{"formula": "Sn3Ge5C2", "sg": "Imm2", "xc": "PBEsol", "remark": "without LO-TO splitting", "highest optical phonon frequency at Γ [cm⁻¹]": 480}
{"formula": "Ni-Al compound Ni7Al3", "sg": "C2/m", "xc": "PBEsol", "remark": "without LO-TO splitting", "highest optical phonon frequency at Γ [cm⁻¹]": 368}
{"formula": "Ag-Cu-In compound Ag2Cu2In", "sg": "R-3m", "xc": "PBEsol", "remark": "without LO-TO splitting", "highest optical phonon frequency at Γ [cm⁻¹]": 235}
{"formula": "Ca2HgI4 (calcium mercury iodide)", "sg": "R-3m", "xc": "LDA", "remark": "without LO-TO splitting", "highest optical phonon frequency at Γ [cm⁻¹]": 243}
{"formula": "Pt-Ag compound Pt7Ag5", "sg": "C2/m", "xc": "MACE-MPA-0 (machine-learned potential)", "remark": "without LO-TO splitting", "highest optical phonon frequency at Γ [cm⁻¹]": 190}
{"formula": "Mg-Nb-Os-Ga compound MgNbOsGa", "sg": "F-43m", "xc": "MACE-MPA-0 (machine-learned potential)", "remark": "without LO-TO splitting", "highest optical phonon frequency at Γ [cm⁻¹]": 339}
{"formula": "Ca-Cu compound CaCu3", "sg": "R-3m", "xc": "PBEsol", "remark": "without LO-TO splitting", "highest optical phonon frequency at Γ [cm⁻¹]": 248}
{"formula": "KIBr2", "sg": "R-3m", "xc": "PBEsol", "remark": "without LO-TO splitting", "highest optical phonon frequency at Γ [cm⁻¹]": 164}
{"formula": "MgAg2TiSe4 (magnesium silver titanium selenide)", "sg": "I-4", "xc": "MACE-MPA-0 (machine-learned potential)", "remark": "without LO-TO splitting", "highest optical phonon frequency at Γ [cm⁻¹]": 283}
{"formula": "Li2RaSiS4", "sg": "I-42m", "xc": "PBEsol", "remark": "without LO-TO splitting", "highest optical phonon frequency at Γ [cm⁻¹]": 499}
{"formula": "SnGe3S2Se2", "sg": "R3m", "xc": "PBEsol", "remark": "without LO-TO splitting", "highest optical phonon frequency at Γ [cm⁻¹]": 247}
{"formula": "Y2LuScO6 (yttrium lutetium scandium oxide)", "sg": "P2_1/c", "xc": "SevenNet-l3i5+D3(BJ) (machine-learned potential)", "remark": "without LO-TO splitting", "highest optical phonon frequency at Γ [cm⁻¹]": 655}
{"formula": "CaScPt2Ga2", "sg": "P-3m1", "xc": "PBEsol", "remark": "without LO-TO splitting", "highest optical phonon frequency at Γ [cm⁻¹]": 238}
{"formula": "Ir-Pd-Sn compound IrPd2Sn4", "sg": "R-3m", "xc": "PET-OMat-S (machine-learned potential)", "remark": "without LO-TO splitting", "highest optical phonon frequency at Γ [cm⁻¹]": 168}
{"formula": "Cd2SnBr6 (cadmium tin bromide)", "sg": "C2/m", "xc": "rVV10", "remark": "without LO-TO splitting", "highest optical phonon frequency at Γ [cm⁻¹]": 153}
{"formula": "Cd2Hg2ZnS5 (cadmium mercury zinc sulfide)", "sg": "Cm", "xc": "PBEsol", "remark": "without LO-TO splitting", "highest optical phonon frequency at Γ [cm⁻¹]": 307}